DFT results

Q: What does vdW-DF2 give for Ga7P2Bi3Sb2 (R3m)?
A: The average DOS within approximately ±0.4 eV of the Fermi level is 0.106 states/eV per atom.

In the lab, HfB2 (P6/mmm) shows a formation enthalpy of -335.98 kJ/mol, or -1.1607 eV/atom (AlB2 type, 298 K).
Task: estimate the OFR2 result for AlB2-type hafnium diboride.
Answer: E_form -1.1 eV per atom

Q: What does DFT-PBEsol give for HfTiCN (Pmma) (remark: without LO-TO splitting)?
A: The highest Γ-point phonon frequency is 734 1/cm.

Task: estimate the HISS result for W3TiC4 (P-6m2).
Answer: computed energy gap 0.0 eV